DFT-r2SCAN gives FeNi2Cu (I4/mmm) an elastic constant C11 of 261 GPa, an elastic constant C12 of 144 GPa, an elastic constant C13 of 178 GPa, an elastic constant C33 of 248 GPa, an elastic constant C44 of 134 GPa and an elastic constant C66 of 126 GPa.

DFT-r2SCAN predicts that O2Sc3Se2 (C2/m) has an elastic constant C44 of 55.7 GPa, an elastic constant C55 of 30.6 GPa, an elastic constant C66 of 75.8 GPa, an elastic constant C15 of -5.3 GPa, an elastic constant C25 of 2.3 GPa and an elastic constant C35 of 13.2 GPa.

r2SCAN+rVV10 predicts that Cd(NO3)2·4H2O (Fdd2) has an elastic constant C44 of 15.4 GPa, an elastic constant C55 of 10.7 GPa and an elastic constant C66 of 11.6 GPa.

DFT-r2SCAN predicts that MgO6Si2Zn (C2/c) has an elastic constant C11 of 168 GPa, an elastic constant C12 of 58.8 GPa, an elastic constant C13 of 52.1 GPa, an elastic constant C22 of 150 GPa, an elastic constant C23 of 76.2 GPa and an elastic constant C33 of 300 GPa.

DFT-r2SCAN predicts that calcium indate (Cmcm) has an elastic constant C44 of 79.7 GPa, an elastic constant C55 of 45.0 GPa and an elastic constant C66 of 70.7 GPa.

DFT-r2SCAN predicts that intermetallic La6NiRuIn2 (R-3) has an elastic constant C11 of 61.2 GPa, an elastic constant C12 of 41.3 GPa, an elastic constant C13 of 38.1 GPa, an elastic constant C33 of 59.5 GPa, an elastic constant C44 of 13.6 GPa and an elastic constant C14 of 3.3 GPa.

DFT-r2SCAN predicts that calcium cobalt ruthenium carbide (CaCoRuC2) (I-4m2) has an elastic constant C11 of 290 GPa, an elastic constant C12 of 144 GPa, an elastic constant C13 of 54.5 GPa, an elastic constant C33 of 174 GPa, an elastic constant C44 of 11.9 GPa and an elastic constant C66 of 178 GPa.

DFT-r2SCAN predicts that RbIn5S8 (C2/m) has an elastic constant C44 of 16.8 GPa, an elastic constant C55 of 14.7 GPa, an elastic constant C66 of 5.8 GPa, an elastic constant C15 of -1.9 GPa, an elastic constant C25 of 2.1 GPa and an elastic constant C35 of 3.0 GPa.

DFT-r2SCAN predicts that scandium zinc germanide (Sc4Zn3Ge) (R-3m) has an elastic constant C11 of 167 GPa, an elastic constant C12 of 52.8 GPa, an elastic constant C13 of 35.8 GPa, an elastic constant C33 of 177 GPa, an elastic constant C44 of 40.3 GPa and an elastic constant C14 of -23.3 GPa.

DFT-r2SCAN predicts that silver hexafluoroaluminate (C2/m) has an elastic constant C11 of 97.6 GPa, an elastic constant C12 of 56.4 GPa, an elastic constant C13 of 91.1 GPa, an elastic constant C22 of 74.9 GPa, an elastic constant C23 of 51.6 GPa and an elastic constant C33 of 153 GPa.

r2SCAN+rVV10 gives CaFe(NO)(CN)5·4H2O (P-1) an elastic constant C24 of -0.2 GPa, an elastic constant C25 of -1.6 GPa, an elastic constant C26 of -5.2 GPa, an elastic constant C34 of 0.7 GPa, an elastic constant C35 of 0.1 GPa and an elastic constant C36 of -0.7 GPa.

r2SCAN+U gives sodium vanadium oxide (NaVO2) (C2/m) an elastic constant C44 of 69.5 GPa, an elastic constant C55 of 73.1 GPa, an elastic constant C66 of 88.5 GPa, an elastic constant C15 of -6.1 GPa, an elastic constant C25 of 11.4 GPa and an elastic constant C35 of 3.5 GPa.

DFT-r2SCAN gives perovskite LaNO2Zr an elastic constant C44 of 114 GPa, an elastic constant C55 of 98.5 GPa and an elastic constant C66 of 118 GPa.

DFT-r2SCAN predicts that BaO9Si3Sn (P-6c2) has an elastic constant C11 of 188 GPa, an elastic constant C12 of 75.5 GPa, an elastic constant C13 of 85.6 GPa, an elastic constant C33 of 202 GPa and an elastic constant C44 of 54.3 GPa.

DFT-r2SCAN gives ordered Ba0.5Sr0.5Zn2 (Immm) an elastic constant C11 of 59.0 GPa, an elastic constant C12 of 32.1 GPa, an elastic constant C13 of 26.1 GPa, an elastic constant C22 of 61.0 GPa, an elastic constant C23 of 25.2 GPa and an elastic constant C33 of 40.2 GPa.

DFT-r2SCAN gives intermetallic Ca2RhCuSn4 (Amm2) an elastic constant C11 of 104 GPa, an elastic constant C12 of 68.5 GPa, an elastic constant C13 of 33.8 GPa, an elastic constant C22 of 123 GPa, an elastic constant C23 of 38.6 GPa and an elastic constant C33 of 86.0 GPa.